Compound; Space group; System; Method; Remark; Result
YAG (yttrium aluminium garnet); Ia-3d; Co interstitial (Co_i); r²SCAN; this charge state isn't settled; "d_NN(Co–O) at q = +4 1.74 angstrom; d_NN(Co–O) at q = +3 1.72 angstrom; d_NN(Co–O) at q = +2 1.83 angstrom; d_NN(Co–O) at q = +1 1.83 angstrom; d_NN(Co–O) at q = 0 1.83 angstrom; d_NN(Co–O) at q = -1 1.88 angstrom"
tetragonal hafnium dioxide; -; Co interstitial (Co_i); HSE06; this charge state isn't settled; d_NN(Co–O) at q = -3 1.91 angstrom
ferroelectric lithium metaniobate; -; Co-on-Nb substitution (CoNb); HSE06; this charge state isn't settled; "d_NN(Co–O) at q = +3 1.81 angstrom; Co dopant offset from the lattice site at q = +3 0.73 angstrom; d_NN(Co–O) at q = -3 2.03 angstrom; Co dopant offset from the lattice site at q = -3 0.06 angstrom; d_NN(Co–O) at q = -4 2.02 angstrom; Co dopant offset from the lattice site at q = -4 0.06 angstrom"
zircon (ZrSiO4); -; Co-on-Si substitution (CoSi); DD-RSH-CAM; this charge state isn't settled; "d_NN(Co–O) at q = +3 1.76 angstrom; Co dopant offset from the lattice site at q = +3 1.71 angstrom; d_NN(Co–O) at q = 0 1.73 angstrom; Co dopant offset from the lattice site at q = 0 0.00 angstrom; d_NN(Co–O) at q = -1 1.80 angstrom; Co dopant offset from the lattice site at q = -1 0.00 angstrom"